Calculated properties

DFT (r2SCAN) predicts that Ti4AuC2S (space group P-6m2) has an electronic DOS at the Fermi energy of 0.59 per eV per atom.

DFT (r2SCAN) gives ZrIrSi (space group P-62m) an electronic DOS at the Fermi energy of 0.46 per eV per atom.

DFT (r2SCAN) predicts that MnPt15In4 (space group P4/mmm) has an electronic DOS at the Fermi energy of 0.85 per eV per atom.

DFT (r2SCAN) predicts that RhPdZnGa (space group P4mm) has an electronic DOS at the Fermi energy of 0.30 per eV per atom.

DFT (r2SCAN) predicts that Sr2Au6SnSi (space group Pmmn) has an electronic DOS at the Fermi energy of 0.36 per eV per atom.

DFT (r2SCAN) gives Zr4Pt2In5 (space group P2/m) an electronic DOS at the Fermi energy of 0.47 per eV per atom.

DFT (r2SCAN) gives Mg2HfZr (space group P4mm) an electronic DOS at the Fermi energy of 0.51 per eV per atom.

DFT (r2SCAN) gives VMoCr2 (space group Fm-3m) an electronic DOS at the Fermi energy of 0.44 per eV per atom.

DFT (r2SCAN) predicts that Ba3SrAu (space group Cm) has an electronic DOS at the Fermi energy of 0.76 per eV per atom.

DFT (r2SCAN) predicts that Fe4Rh3Pt (space group Pmma) has an electronic DOS at the Fermi energy of 0.77 per eV per atom.

DFT (r2SCAN) gives MgRuPtGa (space group F-43m) an electronic DOS at the Fermi energy of 0.30 per eV per atom.

DFT (r2SCAN) gives Ti2CoNiPt2Al2 (space group P-4m2) an electronic DOS at the Fermi energy of 0.45 per eV per atom.

DFT (r2SCAN) predicts that Hf2TiNi9 (space group P4/mmm) has an electronic DOS at the Fermi energy of 0.16 per eV per atom.

DFT (r2SCAN) predicts that Mg5IrPd4 (space group P4/mmm) has an electronic DOS at the Fermi energy of 0.27 per eV per atom.

DFT (r2SCAN) predicts that PdPtGa2 (space group P21) has an electronic DOS at the Fermi energy of 0.22 per eV per atom.

DFT (r2SCAN) gives CrNiRhPt (space group Pmmm) an electronic DOS at the Fermi energy of 1.05 per eV per atom.

DFT (r2SCAN) predicts that Nb6VNi (space group I4/mmm) has an electronic DOS at the Fermi energy of 0.89 per eV per atom.

DFT (r2SCAN) predicts that Y2NiCu (space group P21/m) has an electronic DOS at the Fermi energy of 0.61 per eV per atom.

DFT (r2SCAN) gives SrCrN2 (space group Cmce) an electronic DOS at the Fermi energy of 0.14 per eV per atom.

DFT (r2SCAN) predicts that SrLaGe4 (space group I-4m2) has an electronic DOS at the Fermi energy of 0.33 per eV per atom.

DFT (r2SCAN) predicts that Ag5CuS3 (space group C2/m) has an electronic DOS at the Fermi energy of 0.009 per eV per atom.

DFT (r2SCAN) predicts that Ca3LaIn4 (space group R-3m) has an electronic DOS at the Fermi energy of 0.54 per eV per atom.

r2SCAN+rVV10 gives BaAlBi2 (space group Cmcm) an electronic DOS at the Fermi energy of 0.31 per eV per atom.

DFT (r2SCAN) predicts that SrAg10Zn2 (space group Fmmm) has an electronic DOS at the Fermi energy of 0.28 per eV per atom.